{"compound": "AgGa2AsSe2", "space_group": "I-4m2", "method": "r2SCAN+rVV10 and r2SCAN", "maximum longitudinal piezoelectric coefficient e33* [C/m2]": 0.11, "unsigned hydrostatic piezo coefficient dh [pC/N]": 0.0, "maximum k_t² [%]": 0.1, "maximum thickness-shear electromechanical coupling coefficient k² [%]": 0.6, "max. e31,f (clamped film) [C/m2]": 0.15, "maximum energy harvesting figure of merit [GPa]": 0.2}
{"compound": "ZnIn2Te2Se2", "space_group": "C2", "method": "r2SCAN+rVV10 and r2SCAN", "maximum longitudinal piezoelectric coefficient e33* [C/m2]": 0.24, "longitudinal piezoelectric d constant maximised over direction [pC/N]": 5.0, "max. piezo charge constant d (shear mode) [pC/N]": 9.4, "unsigned hydrostatic piezo coefficient dh [pC/N]": 0.8, "maximum longitudinal piezoelectric voltage coefficient g33* [mV m/N]": 48.5, "maximum k_t² [%]": 0.8}
{"compound": "YBi3V4O16", "space_group": "C222", "method": "r2SCAN", "maximum longitudinal piezoelectric coefficient e33* [C/m2]": 0.04, "longitudinal piezoelectric d constant maximised over direction [pC/N]": 1.0, "max. piezo charge constant d (shear mode) [pC/N]": 4.6, "unsigned hydrostatic piezo coefficient dh [pC/N]": 0.0, "maximum longitudinal piezoelectric voltage coefficient g33* [mV m/N]": 3.3, "maximum k_t² [%]": 0.0}
{"compound": "Al4SiC4", "space_group": "P63mc", "method": "r2SCAN", "maximum longitudinal piezoelectric coefficient e33* [C/m2]": 0.34, "longitudinal piezoelectric d constant maximised over direction [pC/N]": 0.8, "max. piezo charge constant d (shear mode) [pC/N]": 0.6, "unsigned hydrostatic piezo coefficient dh [pC/N]": 0.9, "maximum longitudinal piezoelectric voltage coefficient g33* [mV m/N]": 5.8, "maximum k_t² [%]": 0.2}